Calculations on rhombohedral Ta<sub>3</sub>C<sub>2</sub>(10-11) (R-3c, rhombohedral) (slab thickness = 4.5 Å) with DFT-r2SCAN yield a surface energy of 3.24 J/m2. Calculations on Pt incorporated on the Si sublattice in β-zirconium monosilicide (1 of 12 replaced) with DFT-r2SCAN yield a substitution energy of -0.15 eV. Calculations on a neutral vacancy on the Zr sublattice in monoclinic zirconium tetraiodide (C2/c, monoclinic) (40-atom simulation cell, Zr-rich chemical potentials) with PET-OMat-S+D3(BJ) (machine-learned potential) yield a formation energy of 5.51 eV. Calculations on tetragonal Hf<sub>4</sub>InGa (P4/mcc, tetragonal) with TASK yield a density of states within about 0.4 eV of the Fermi level of 0.808 states/eV per atom. With CAM-B3LYP, we obtain for Lu incorporated on the Ba sublattice in orthorhombic BaCa<sub>2</sub>ZnSe<sub>4</sub> (Cmcm, orthorhombic) (with 25% lutetium) (remark: doubtful) a net spin moment of the cell of 0.000 μB and a largest spin moment on one atom of 0.000 μB. Calculations on rhombohedral CoPdSi<sub>4</sub>(11-20) (R-3m, rhombohedral) (slab thickness = 5.8 Å) with GAM (remark: doubtful: the cell's symmetry or starting geometry may have kept it from a lower structure) yield a work function of 4.70 eV. Calculations on Nb4AuSiC2 (P-6m2) with DFT-HSE06 yield a density of states within about 0.4 eV of the Fermi level of 0.366 states/eV per atom. Calculations on Lu4Te2SeS (P2/m) with DFT-HSE06 yield a density of states within about 0.4 eV of the Fermi level of 0.312 states/eV per atom, a shear modulus (Hill average) of 33.67 GPa, a Young's modulus (Hill average) of 88.43 GPa, a Poisson's ratio (Hill average) of 0.313, a longitudinal speed of sound in a polycrystal of 3.671 km/s and a transverse speed of sound in a polycrystal of 1.914 km/s. With DFT-HSE06, we obtain for Os incorporated on the Fe sublattice (next to 4 Hf and 4 Zr) in tetragonal Hf<sub>3</sub>ZrFe<sub>4</sub> (P4/mmm, tetragonal) (1 of 16 replaced) a density of states within about 0.4 eV of the Fermi level of 0.136 states/eV per atom. Calculations on trigonal Cd<sub>2</sub>HgZn<sub>3</sub>Se<sub>6</sub> (P3m1, trigonal) with DFT-PBEsol yield an elastic constant C33 of 106.3 GPa, an elastic constant C44 of 15.87 GPa and a Poisson's ratio (Hill average) of 0.348. With PET-OMat-S (machine-learned potential), we obtain for tetragonal TaFe<sub>4</sub>Al<sub>3</sub> (P4/mmm, tetragonal) an elastic constant C44 of 105.8 GPa, a Poisson's ratio (Hill average) of 0.273, a longitudinal speed of sound in a polycrystal of 6.261 km/s, a transverse speed of sound in a polycrystal of 3.500 km/s and an elastic Debye temperature of 499.7 K. With DFT-r2SCAN, we obtain for rhombohedral Li<sub>3</sub>MgO (R-3m, rhombohedral) a volume of 13.8 Å³/atom.